formula & symmetry & functional & calculated band gap [eV] \\
\hline
CsMgSiTe3 & P-31m & HSE06 hybrid DFT & 2.55 \\
SiSe & No. 63 & HSE06 hybrid DFT & 0.52 \\